Simulation summary

crystal & symmetry & system & functional & conduction-band effective mass [m₀] \\
\hline
monoclinic LaScSi2O7 & C2 & (010)-plane biaxial strain: +0.8% & PBE & 2.54 \\